Computed values

When PbY<sub>2</sub>ZrO<sub>6</sub> in #155 (keeping the PbSc<sub>2</sub>ZrO<sub>6</sub> lattice) is calculated with DFT-PBEsol, the mean nearest-neighbour (NN) spacing is 2.045 Å and the average distance from the Y site to its 6 nearest neighbors is 2.125 Å. We ran DFT-PBE on a 2D sheet of Ga<sub>2</sub>Se<sub>2</sub>Te (keeping the Sb<sub>2</sub>Se<sub>2</sub>Te lattice) and found that its mean nearest-neighbour (NN) spacing is 2.745 Å, its vertical distance between the top and bottom atoms is 5.932 Å and its average distance from the Ga site to its 6 nearest neighbors is 2.826 Å. We ran DFT-PBEsol on SnPI in Cm (+3.38% shear strain between [010] and [001]) and found that its mean nearest-neighbour (NN) spacing is 2.693 Å, its smallest first-neighbour distance of tin is 2.524 Å and its maximum distance from Sn to its first-shell neighbors is 2.621 Å. When AlB<sub>3</sub>N<sub>4</sub> in #6 (under +3.6% shear between [100] and [010]) is calculated with DFT-PBEsol, the mean nearest-neighbour (NN) spacing is 1.538 Å, the smallest first-neighbour distance of aluminum is 1.821 Å and the maximum distance from Al to its first-shell neighbors is 1.947 Å. When Be<sub>3</sub>CdO<sub>4</sub> in #6 (keeping the Be<sub>3</sub>ZnO<sub>4</sub> lattice) is calculated with DFT-PBEsol, the mean nearest-neighbour (NN) spacing is 1.647 Å and the average distance from the Cd site to its 4 nearest neighbors is 2.040 Å. We ran DFT-PBE on ordered In<sub>0.5</sub>Al<sub>0.5</sub>Te in #166 ([11-20] axis strained by +2.4%, remaining dimensions unchanged) and found that its mean nearest-neighbour (NN) spacing is 2.979 Å, its smallest first-neighbour distance of aluminum is 2.848 Å and its maximum distance from Al to its first-shell neighbors is 2.893 Å. When a 2D sheet of TiZrPTe<sub>2</sub> (uniaxially strained in-plane by +4.8%, normal to a shortest lattice vector) is calculated with DFT-PBEsol, the mean nearest-neighbour (NN) spacing is 2.641 Å, the vertical distance between the top and bottom atoms is 6.370 Å, the smallest first-neighbour distance of titanium is 2.482 Å, the maximum distance from Ti to its first-shell neighbors is 2.822 Å and the in-plane transverse strain is -1.271 %. When Ba<sub>2</sub>ZrPbO<sub>6</sub> in #123 (keeping the Ba<sub>2</sub>TiPbO<sub>6</sub> lattice) is calculated with DFT-PBE, the mean nearest-neighbour (NN) spacing is 2.250 Å and the average distance from the Zr site to its 6 nearest neighbors is 2.078 Å. When Cs2PbSnCl6 in P4/mmm (+0.75% shear strain between [110] and [001]) is calculated with DFT-PBE, the mean nearest-neighbour (NN) spacing is 3.056 Å, the smallest first-neighbour distance of lead is 2.839 Å and the maximum distance from Pb to its first-shell neighbors is 2.884 Å. When KLiTa<sub>2</sub>O<sub>6</sub> in #146 (+2.4% biaxial strain parallel to (0001), zero out-of-plane strain) is calculated with DFT-PBE, the mean nearest-neighbour (NN) spacing is 2.028 Å, the smallest first-neighbour distance of potassium is 2.776 Å and the maximum distance from K to its first-shell neighbors is 2.985 Å. When RuCoNiSi<sub>6</sub> in #156 ([0001] axis strained by -2.25%, remaining dimensions unchanged) is calculated with DFT-PBE, the mean nearest-neighbour (NN) spacing is 2.315 Å, the smallest first-neighbour distance of ruthenium is 2.385 Å and the maximum distance from Ru to its first-shell neighbors is 2.482 Å. We ran DFT-r2SCAN on ordered Ge<sub>1.5</sub>Si<sub>1.5</sub>N<sub>4</sub> in #159 (+3% biaxial strain parallel to (0001), zero out-of-plane strain) and found that its mean nearest-neighbour (NN) spacing is 1.791 Å, its smallest first-neighbour distance of nitrogen is 1.760 Å and its maximum distance from N to its first-shell neighbors is 1.907 Å. We ran DFT-PBEsol on YGaN<sub>2</sub> in #156 (keeping the InGaN<sub>2</sub> lattice) and found that its mean nearest-neighbour (NN) spacing is 1.989 Å and its average distance from the Y site to its 4 nearest neighbors is 2.147 Å. We ran DFT-PBEsol on Mg<sub>4</sub>GeSiO<sub>8</sub> in #156 ([0001] axis strained by +1.6%, remaining dimensions unchanged) and found that its mean nearest-neighbour (NN) spacing is 1.817 Å, its smallest first-neighbour distance of germanium is 1.740 Å and its maximum distance from Ge to its first-shell neighbors is 1.793 Å. We ran DFT-PBE on GeSi<sub>11</sub> in #115 (+3.6% biaxial strain parallel to (001), zero out-of-plane strain) and found that its mean nearest-neighbour (NN) spacing is 2.431 Å, its smallest first-neighbour distance of silicon is 2.426 Å and its maximum distance from Si to its first-shell neighbors is 2.464 Å. When Nb<sub>2</sub>TiN<sub>3</sub> in #10 (keeping the Hf<sub>2</sub>TiN<sub>3</sub> lattice) is calculated with DFT-PBE, the mean nearest-neighbour (NN) spacing is 2.214 Å and the average distance from the Nb site to its 6 nearest neighbors is 2.242 Å. We ran DFT-PBEsol on VTiO<sub>4</sub> in #65 (keeping the ZrTiO<sub>4</sub> lattice) and found that its mean nearest-neighbour (NN) spacing is 2.000 Å and its average distance from the V site to its 6 nearest neighbors is 2.009 Å. When a 2D sheet of Bi<sub>2</sub>InSbTe<sub>6</sub> (biaxially strained in plane by +0.5%) is calculated with DFT-PBE, the mean nearest-neighbour (NN) spacing is 3.027 Å, the vertical distance between the top and bottom atoms is 7.417 Å, the smallest first-neighbour distance of bismuth is 3.028 Å and the maximum distance from Bi to its first-shell neighbors is 3.298 Å. When SnPbSi in #8 (keeping the SnGeSi lattice) is calculated with DFT-PBE, the mean nearest-neighbour (NN) spacing is 2.527 Å and the average distance from the Pb site to its 4 nearest neighbors is 2.604 Å. When Pt<sub>2</sub>Te<sub>3</sub> in #166 ([0001] axis strained by +3.6%, remaining dimensions unchanged) is calculated with PBE+D3(BJ), the mean nearest-neighbour (NN) spacing is 2.670 Å, the smallest first-neighbour distance of platinum is 2.625 Å and the maximum distance from Pt to its first-shell neighbors is 2.745 Å. When a 2D sheet of Sn<sub>3</sub>SSe<sub>5</sub> is calculated with DFT-PBE, the mean nearest-neighbour (NN) spacing is 2.693 Å, the vertical distance between the top and bottom atoms is 3.233 Å, the unit-cell parameter a is 3.835 Å, the b lattice parameter is 19.91 Å and the average distance from the Sn site to its 6 nearest neighbors is 2.717 Å. We ran DFT-PBEsol on PbZn<sub>4</sub>Se<sub>3</sub>Te<sub>2</sub> in #160 (keeping the CdZn<sub>4</sub>Se<sub>3</sub>Te<sub>2</sub> lattice) and found that its mean nearest-neighbour (NN) spacing is 2.501 Å and its average distance from the Pb site to its 4 nearest neighbors is 3.001 Å. We ran DFT-PBE on BaSrTi2O6 in Fm-3m (+1.6% uniaxial strain along [001], other dimensions held) and found that its mean nearest-neighbour (NN) spacing is 2.164 Å, its smallest first-neighbour distance of oxygen is 1.992 Å and its maximum distance from O to its first-shell neighbors is 2.024 Å. We ran DFT-PBE on HfTiSi2 in Pmn21 (-2.25% biaxial strain in the (001) plane, other dimensions held) and found that its mean nearest-neighbour (NN) spacing is 2.495 Å, its smallest first-neighbour distance of titanium is 2.532 Å and its maximum distance from Ti to its first-shell neighbors is 2.758 Å.